When W₄MoO₁₂ in P1, #1 is calculated with r2SCAN+U, the electron mass (at 3° from [1−10]) is 0.49 m_e, the electron mass (at 10° from [11−1]) is 0.76 m_e and the electron mass (at 10° from [111]) is 2.8 m_e.
When KTl₂VF₆ in P2₁/c, #14 is calculated with r2SCAN+U, the electron mass (along b) is 20 m_e.
When LiTlPbO₄ in Imma, #74 is calculated with r2SCAN, the electron mass (along a) is 0.32 m_e, the electron mass (along c) is 0.33 m_e and the electron mass (along b) is 0.34 m_e.
We ran r2SCAN+rVV10 on BiNbF10 in P-1 and found that its electron mass (at 3° from a) is 1.6 m_e, its electron mass (at 14° from the normal to the ac plane) is 2.2 m_e and its electron mass (at 12° from the normal to the ab plane) is 2.9 m_e.
We ran r2SCAN+U+rVV10 on Tl2MnBr4 in P21/m and found that its electron mass (at 4° from c) is 0.47 m_e, its electron mass (along b) is 0.56 m_e and its electron mass (at 4° from the normal to the bc plane) is 0.82 m_e.
When Ca₂MnO₃Cl in P4/nmm, #129 is calculated with r2SCAN+U+rVV10, the electron mass (in the ab plane) is 0.83 m_e.
We ran r2SCAN on CeYO₂Te in I4mm, #107 and found that its electron mass (in the ab plane) is 1.5 m_e and its electron mass (along c) is 9.6 m_e.
We ran r2SCAN on SrBi₆O₄(PO₄)₄ in P1̄, #2 and found that its electron mass (at 15° from the normal to the ab plane) is 0.71 m_e, its electron mass (at 16° from [110]) is 3.0 m_e and its electron mass (at 18° from [1−10]) is 15 m_e.
We ran r2SCAN+rVV10 on C₁₅H₁₅FN₄O₄ in P1̄, #2 and found that its electron mass (at 23° from [111]) is 2.1 m_e, its electron mass (at 11° from c) is 3.8 m_e and its electron mass (at 8° from [1−10]) is 5.2 m_e.
When SrCdCoF6 in P-31c is calculated with r2SCAN+U, the electron mass (in the ab plane) is 0.56 m_e and the electron mass (along c) is 0.63 m_e.
We ran r2SCAN on Na₂MnSe₃ in C2/m, #12 and found that its electron mass (at 2° from [101]) is 1.2 m_e, its electron mass (along b) is 1.8 m_e and its electron mass (at 6° from [10−1]) is 5.5 m_e.
When Fe₂CrCl₈ in Cm, #8 is calculated with r2SCAN+U+rVV10, the electron mass (along c) is 17 m_e and the electron mass (along b) is 24 m_e.
We ran r2SCAN on Rb₄IrO₅ in I4, #79 and found that its electron mass (in the ab plane) is 6.8 m_e and its electron mass (along c) is 1.3 m_e.
We ran r2SCAN on Na₃YNp₂S₆ in C2/m, #12 and found that its electron mass (along a) is 0.34 m_e, its electron mass (along b) is 0.35 m_e and its electron mass (normal to the ab plane) is 0.76 m_e.
When LaAuOTe in Cmme, #67 is calculated with r2SCAN, the electron mass (along a) is 0.39 m_e, the electron mass (along c) is 0.70 m_e and the electron mass (along b) is 1.6 m_e.
When Gd₂Te₄SO₁₄ in P1̄, #2 is calculated with r2SCAN, the electron mass (at 2° from [01−1]) is 1.2 m_e, the electron mass (at 14° from [111]) is 3.4 m_e and the electron mass (at 28° from [1−1−1]) is 9.0 m_e.
When wulfenite (lead molybdate) is calculated with r2SCAN, the electron mass (in the ab plane) is 0.80 m_e and the electron mass (along c) is 18 m_e.
When Sr₃Mn₂HfO₉ in P3̄m1, #164 is calculated with r2SCAN+U, the electron mass (in the ab plane) is 0.77 m_e and the electron mass (along c) is 0.75 m_e.
When Sr₂N₂Cl in C2/c, #15 is calculated with r2SCAN, the electron mass (along b) is 0.40 m_e, the electron mass (at 6° from c) is 1.1 m_e and the electron mass (at 6° from the normal to the bc plane) is 8.1 m_e.
When Cs₃GdSb₂O₆ in P3̄m1, #164 is calculated with r2SCAN, the electron mass (in the ab plane) is 1.2 m_e and the electron mass (along c) is 5.6 m_e.
We ran r2SCAN+rVV10 on CeIBr₃ in C2/m, #12 and found that its electron mass (along b) is 25 m_e.
When La2ZnCoO6 in R-3 is calculated with r2SCAN+U, the electron mass (in the ab plane) is 1.2 m_e and the electron mass (along c) is 2.0 m_e.
We ran r2SCAN+U+rVV10 on Na₃VBr₆ in C2, #5 and found that its electron mass (at 8° from [10−1]) is 6.0 m_e, its electron mass (along b) is 8.3 m_e and its electron mass (at 6° from [101]) is 10 m_e.
When NiFe₃Cr₂(PO₄)₆ in P1, #1 is calculated with r2SCAN+U, the electron mass (at 4° from a) is 34 m_e.